DFT results

With r2SCAN+rVV10//rev-vdW-DF2, we obtain for the reaction SiH2N(C(CH3)(NCH3))(CH3)* → Me-amd* + SiH2* on Si-terminated IrSi(011) (axes b < a < c) (Me-amd: N,N'-dimethylacetamidinate) (remark: not checked against measurements) a reaction energy relative to isolated adsorbed species, without coadsorbate interactions of -0.06 eV.
With optB88-vdW//rev-vdW-DF2, we obtain for the reaction CH3CH(CH3)NC(CH3)NC(CH2)CH3* → CH3CH(CH3)NC(CH3)NC(CH)CH3* + H* on Al/Ni-terminated NiAl(110) (remark: not checked against measurements) a reaction energy relative to isolated adsorbed species, without coadsorbate interactions of -0.14 eV.
Calculations on the reaction O-H* + MoCl5 → O-MoCl4* + HCl at a full inhibitor layer of iodoethane (bound by EtI + H* → C2H5* + HI; 4.5 per nm²) on amorphous Al2O3 with 7.2 OH/nm² (1.11 nm² cell) with optB88-vdW//r2SCAN+rVV10 (remark: not checked against measurements; one patch of a glass that a learned potential made; the slab has a lower form) yield a ΔE_r for non-interacting reactants going to non-interacting products of -1.01 eV.
Calculations on the decomposition of surface-bound COOH to surface-bound CO2 and hydrogen adatom on Ru(10-11) with rev-vdW-DF2 (remark: not checked against measurements) yield a reaction energy relative to isolated adsorbed species, without coadsorbate interactions of -0.32 eV.
With r2SCAN+rVV10//rev-vdW-DF2, we obtain for the reaction C2H2* → 2 CH* on Ni/Si-terminated NiSi(111) (remark: not checked against measurements) a reaction energy relative to isolated adsorbed species, without coadsorbate interactions of 0.15 eV.
With r2SCAN+rVV10//rev-vdW-DF2, we obtain for SiH2I* → SiH2* + I* on the Si-terminated CoSi2(111) surface (remark: not checked against measurements) a reaction energy relative to isolated adsorbed species, without coadsorbate interactions of -0.56 eV.
With r2SCAN+rVV10, we obtain for the reaction [C6H6N]* + Ru(tmm)(CO)3 → [C6H6N]Ru(tmm)(CO)2* + CO (Ru(tmm)(CO)3 = tricarbonyl(trimethylenemethane)ruthenium) at a full inhibitor layer of aniline (bound by aniline + OH* → C6H6N* + H2O; 4.2 per nm²), less one molecule per cell, on amorphous HfO2 with 6.7 OH/nm² (1.19 nm² cell) (remark: not checked against measurements; one patch of a glass that a learned potential made) an adsorbed-product state energy with respect to the isolated reactants of 1.25 eV and a ΔE_r for non-interacting reactants going to non-interacting products of 1.38 eV.
Calculations on the reaction AlH2* → AlH* + H* on Mo(110) with RPBE//rev-vdW-DF2 (remark: this method puts whole depositions too far uphill) yield a reaction energy relative to isolated adsorbed species, without coadsorbate interactions of -0.08 eV.
With r2SCAN+rVV10, we obtain for the reaction Hf(OtBu)4 → C16H35HfO4* + H* (by C-H scission; Hf(OtBu)4 = tetrakis(tert-butoxo)hafnium) on bare Pt(111) slab (1.67 nm² cell) (remark: not checked against measurements; its electronic state is in doubt) an adsorbed-product state energy with respect to the isolated reactants of -2.94 eV.
Calculations on the surface reaction Ti(cyclo[CCHCHCHCH])(ads) → Ti(ads) + cyclo[CCHCHCHCH](ads) on Al3Ti(110) (Al termination) with optB88-vdW//rev-vdW-DF2 (remark: this method puts whole depositions too far uphill) yield a reaction energy relative to isolated adsorbed species, without coadsorbate interactions of 1.81 eV.
With RPBE//rev-vdW-DF2, we obtain for the decomposition of surface-bound AlCl2 to surface-bound AlCl and chlorine adatom on Ir(111) (remark: this method puts whole depositions too far uphill) a reaction energy relative to isolated adsorbed species, without coadsorbate interactions of 0.18 eV.
With rev-vdW-DF2, we obtain for the decomposition of adsorbed SiIOC(CH3)(CHC(CH3)(O)) to adsorbed SiOC(CH3)(CHC(CH3)(O)) and adsorbed I on the Ru/Si-terminated (110) face of RuSi in the CsCl structure (remark: not checked against measurements) a reaction energy relative to isolated adsorbed species, without coadsorbate interactions of -0.03 eV.
Calculations on the reaction Ru(dmbd)(CO)3 → C9H9O3Ru* + H* (by C-H scission; Ru(dmbd)(CO)3 = tricarbonyl(2,3-dimethylbutadiene)ruthenium) on bare C54-TiSi2(001) slab (1.57 nm² cell) with optB88-vdW//r2SCAN+rVV10 (remark: not checked against measurements; other bonds change too; the slab has a lower form) yield an adsorbed-product state energy with respect to the isolated reactants of -2.12 eV.
With rev-vdW-DF2, we obtain for breakup of surface-bound O2 into 2 adsorbed O on RuAl(100) terminated by Al (remark: not checked against measurements) a reaction energy relative to isolated adsorbed species, without coadsorbate interactions of -3.64 eV.
Calculations on the conversion of adsorbed MoO2(NH2) to adsorbed MoO(NH)(OH) on Mo/N-terminated β-Mo2N(001) with optB88-vdW//rev-vdW-DF2 (remark: this method puts whole depositions too far uphill) yield a reaction energy relative to isolated adsorbed species, without coadsorbate interactions of 0.71 eV.
Calculations on the reaction [C2H5O]* + HfCp2Me2 → Me* + [C2H5O]Hf(C5H5)2Me (HfCp2Me2 = bis(cyclopentadienyl)dimethylhafnium) at a full inhibitor layer of ethanol (bound by EtOH → C2H5O* + ½ H2; 6.7 per nm²) on bare W(110) slab (1.48 nm² cell) with optB88-vdW//r2SCAN+rVV10 (remark: not checked against measurements) yield an adsorbed-product state energy with respect to the isolated reactants of -0.20 eV.
Calculations on the CH3CH2CH2* → CH3CHCH2* + H* step on the Al-terminated γ-TiAl(110) slab with r2SCAN+rVV10//rev-vdW-DF2 (remark: not checked against measurements; the slab's lower magnetic state isn't used) yield a reaction energy relative to isolated adsorbed species, without coadsorbate interactions of 0.00 eV.
Calculations on the reaction SiBrCl3* → SiCl3* + Br* on Si-terminated Mo5Si3(110) with RPBE//rev-vdW-DF2 (remark: not checked against measurements) yield a reaction energy relative to isolated adsorbed species, without coadsorbate interactions of -1.09 eV.
Calculations on the reaction [C6H6N]* + MoCl5 → Cl* + [C6H6N]MoCl4 at a full inhibitor layer of aniline (bound by aniline → C6H6N* + ½ H2; 4.5 per nm²) on clean TiN (100) facet (1.78 nm² cell) with rev-vdW-DF2//r2SCAN+rVV10 (remark: not checked against measurements; in the adsorbed product the ligand only bridges to the surface; other bonds change too) yield an adsorbed-product state energy with respect to the isolated reactants of -0.73 eV.
Calculations on the reaction SiH3* → SiH2* + H* (decomposition of an adsorbed fragment; the group's H moves to a surface Si atom that is two bonds from its site) at two neighbouring atoms of a step's edge (Si-SiH3 and bare Si) on stepped (000-1) surface of 4H-SiC (bilayer step height), all other surface sites capped by H (2.62 nm² cell) with HSE06-D3(BJ)//r2SCAN+rVV10 (remark: not checked against measurements) yield a reaction energy (ΔE_rxn) of -0.17 eV.
Calculations on the reaction Al (second layer) + Si (top layer) → Al (top layer) + Si (second layer) (direct exchange between the top two layers; the two bonded atoms swap places directly, with no adatom or vacancy to help) on clean strained-Si (001) surface (2×1, −3.0% in-plane strain) (2.22 nm² cell) with rev-vdW-DF2//r2SCAN+rVV10 (remark: not checked against measurements; the reference surface relaxed to a lower form) yield a reaction energy (ΔE_rxn) of -0.38 eV and a reaction energy into the product at the optimal site identified of -0.48 eV.
With rev-vdW-DF2//r2SCAN+rVV10, we obtain for the reaction O-H* + Hf(MeCp)2Me(OMe) → O-Hf(MeCp)2Me* + MeOH (Hf(MeCp)2Me(OMe) = methoxo(methyl)bis(methylcyclopentadienyl)hafnium) at a full inhibitor layer of (dimethylamino)trimethylsilane (bound by SiMe3(NMe2) + H* → SiC3H9* + C2H7N; 2.8 per nm²), less one molecule per cell, on amorphous SiO2 with 4.1 OH/nm² (1.45 nm² cell) (remark: not checked against measurements; one patch of a glass that a learned potential made; the slab has a lower form) an adsorbed-product state energy with respect to the isolated reactants of -0.16 eV.
With ωB97M-V//r2SCAN+rVV10, we obtain for the reaction SiH3* → SiH* + H2(g) (elimination from an adsorbed fragment; the group's H leaves with one of its own H atoms) at the two atoms of one dimer (Si-SiH3 and Si-H) on otherwise hydrogen-terminated Si(001) 2x1 surface (2.36 nm² cell) (remark: not checked against measurements) a reaction energy to the separated products of 2.12 eV, a reaction energy to the adsorbed products, before desorption of 2.05 eV and an energy required to desorb the gaseous product of 0.07 eV.
Calculations on the reaction N2* → 2 N* on Al/Ir-terminated IrAl(110) with optB88-vdW//rev-vdW-DF2 (remark: not checked against measurements) yield a reaction energy relative to isolated adsorbed species, without coadsorbate interactions of 0.58 eV.
With rev-vdW-DF2 on r2SCAN+rVV10 geometries, we obtain for the reaction Ga-O + HF → Ga-F + H-O of one molecule with one Ga-O bond in amorphous InGaZnO4 (at one 1.84 Å bond picked as typical, with the attacked Ga bonded to 4 O, and the leaving O to 2 Ga and 2 In at angles of 104°, 121° and 135° to the bond) (remark: the same calculation in r2SCAN+rVV10 missed its lab check on reaction energies; a learned potential made the glass; other bonds change too; the search is unsure in glasses with a metal; the molecule falls apart with no barrier; the attacked bond doesn't fully break) a reaction energy relative to the gas-phase molecule and the pristine glass (negative = exothermic) of -0.02 eV.
Calculations on scission of surface-bound CH3N(C)CH2CN(CH)CH3 into surface-bound CH3N(C)CH2CNCH3 and CH on Ni(111) with optB88-vdW//rev-vdW-DF2 (remark: not checked against measurements) yield a reaction energy relative to isolated adsorbed species, without coadsorbate interactions of -0.84 eV.
With optB88-vdW//r2SCAN+rVV10, we obtain for the reaction O-H* + Ru(tmm)(CO)3 → O-Ru(CO)3(tmm·H)* (Ru(tmm)(CO)3 = tricarbonyl(trimethylenemethane)ruthenium) at a full inhibitor layer of 3-hexyne (bound by hexyne + H* → C6H11*; 2.7 per nm²) on amorphous MoO3 with 4.1 OH/nm² (model of the native oxide on Mo) (1.46 nm² cell) (remark: not checked against measurements; one patch of a glass that a learned potential made) an adsorbed-product state energy with respect to the isolated reactants of 0.22 eV.
Calculations on the reaction cyclo[CCHCHCHCH]* → cyclo[CCCHCHCH]* + H* on Mo/Si-terminated tetragonal MoSi2(110) with RPBE//rev-vdW-DF2 (remark: not checked against measurements) yield a reaction energy relative to isolated adsorbed species, without coadsorbate interactions of -0.45 eV.
With rev-vdW-DF2 on r2SCAN+rVV10 geometries, we obtain for the reaction Ge-O + H2O → Ge-OH + H-O of one molecule with one Ge-O bond in amorphous GeO2 (at one 1.75 Å bond picked for a low transition state, with the attacked Ge bonded to 4 O, and the leaving O to 2 Ge at an angle of 126° to the bond) (remark: the same calculation in r2SCAN+rVV10 missed its lab check on reaction energies; a learned potential made the glass) a reaction energy relative to the gas-phase molecule and the pristine glass (negative = exothermic) of -0.56 eV.
With rev-vdW-DF2, we obtain for the reaction CF3C(O)2CHC(CF3)O* → hfac* + O* on Rh(111) (hfac: hexafluoroacetylacetonate) (remark: not checked against measurements) a reaction energy relative to isolated adsorbed species, without coadsorbate interactions of -0.81 eV.
With HSE06-D3(BJ)//r2SCAN+rVV10, we obtain for the reaction O-H* + ZnCl2 → O-ZnCl* + HCl (first ligand exchange) on hydroxylated β-Ga2O3(010), with 5.8 terminal OH and 5.8 bridging OH per nm² (1.37 nm² cell) (remark: not checked against measurements) an energy change on going from the separated reactants to the separated products of -0.84 eV, an E_rxn with the gaseous product still adsorbed, relative to the separated reactants of -1.28 eV and an energy required to desorb the gaseous product of 0.44 eV.
With r2SCAN+rVV10//rev-vdW-DF2, we obtain for Ta(NH2)F* dissociation to Ta(NH2)* + F* over ε-TaN(10-11) with N termination (remark: this method puts whole depositions too far uphill) a reaction energy relative to isolated adsorbed species, without coadsorbate interactions of 0.41 eV.